Formula	Symmetry	Functional	Electronic DOS in a window of about ±0.2 eV centered on the Fermi energy [states/eV per atom]
LaAlGa2S6	P4/mmm, No. 123	GGA-PBEsol	0.641